## Ag3Ce2NaS6 (C2/m)
r2SCAN meta-GGA results
formation energy from the elements: -1.22 eV per atom

## ZnNbTa (Cmme)
r2SCAN meta-GGA results
formation energy from the elements: -0.02 eV per atom

## La4SbAs2Se (P2/m)
r2SCAN+rVV10 results
formation energy from the elements: -1.89 eV per atom

## Ni6VSb (P4/mmm)
r2SCAN meta-GGA results
formation energy from the elements: -0.14 eV per atom

## AlZn7Ag3 (P3m1)
r2SCAN meta-GGA results
formation energy from the elements: 0.04 eV per atom

## GaPdNi (Pnma)
r2SCAN meta-GGA results
formation energy from the elements: -0.45 eV per atom

## Sn2Ta (I4/mcm)
r2SCAN meta-GGA results
formation energy from the elements: 0.04 eV per atom

## Ga3RuHf3 (Cmcm)
r2SCAN meta-GGA results
formation energy from the elements: -0.57 eV per atom

## Pd3MgBa2Sb4 (P-4m2)
r2SCAN+rVV10 results
formation energy from the elements: -0.88 eV per atom

## NbCo4Cu (F-43m)
r2SCAN meta-GGA results
formation energy from the elements: 0.02 eV per atom

## Pt2Ca3Si4 (C2/m)
r2SCAN meta-GGA results
formation energy from the elements: -0.91 eV per atom

## Cu3Co4O12 (Im-3)
r2SCAN+U results
formation energy from the elements: -0.77 eV per atom